Simulation summary

Calculations on the band of the C-H stretch of CH3 bonded to N (mixed with the antisymmetric C-H stretch of CH3 bonded to N; the 2nd highest in wavenumber of 3 such; one mode per cell) at the reacting site after the step N-H* + Hf(NMe2)4 → N-Hf(NMe2)3* + HNMe2 on saturated AlN(10-10) with one Al–NH2 bond per topmost Al and one N–H bond per topmost N (0.9 nm² per periodic cell) with r²SCAN+rVV10 (remark: noisy force constants; the product may have lower forms) yield a bond-parallel Cartesian force constant k_∥ between the two bonded atoms of 27.3 eV/Å² and a relative contribution of the named vibration to the band of 52 %.